* (11-20) trigonal AuIn2NiPd surface (P3m1, no. 156), 8.8 Å thin film: HISS theoretical E_gap 0.00 eV
* trigonal SSb (P-3m1, no. 164), neutral Sb_S defect (site 3 of 3), supercell size: 36 atoms, chemical potential limit: Sb-rich: r2SCAN+D4 (remark: doubtful: it includes the strain energy of another functional's geometry) formation energy E_f 1.09 eV
* Y3Ge2 (P4/mbm): DFT-PBEsol bulk modulus 77 GPa
* (001) orthorhombic Ag2GeK2S4 surface (Fddd, no. 70), 20.7 Å thin film: PET-MAD-S 1.6 (machine-learned potential) surface energy per unit area 0.24 J m-2
* (10-10) trigonal Ni2Si6Ti surface (P-3m1, no. 164), 9.6 Å thin film: HSEsol mean density of states in a window of roughly ±0.2 eV centred on E_F 0.266 states/eV per atom
* Mn6Co5Ni (Immm): DFT-r2SCAN volume 11.6 Å³/atom
* hexagonal Al3RuSc3Sn2 (P-62m, no. 189): DFT-PBEsol (remark: without LO-TO splitting) highest phonon wavenumber at q = 0 (without LO–TO splitting) 374 cm⁻¹
* (100) orthorhombic Bi2Se2Te surface (Immm, no. 71), 10.6 Å thin film: DFT-HSE06 electron affinity χ 4.50 eV